Crystal  Symmetry  Case  Functional  Remark  ΔE_f [eV]
FeRh4  I4/mmm  neutral Rh vacancy (next to 12 Rh), 25-atom cell, Rh-rich  r2SCAN  not the ground state  1.9
CdAg₂SiSeTe₃  Cm  neutral Te(Se) center, 32-atom supercell, referenced to the pure elements  HSE06  doubtful: it includes the strain energy of another functional's geometry  0.4
ordered W₀.₇₅Mo₀.₂₅S₀.₇₅Se₁.₂₅  P3m1  neutral Vac(Se) center (site 5 of 5), 36-atom supercell, referenced to the pure elements  r2SCAN+D3(BJ)  -  3.0
Hf3N2O3  Cmc21  neutral N interstitial, 32-atom cell, from the pure elements  PBEsol  -  1.4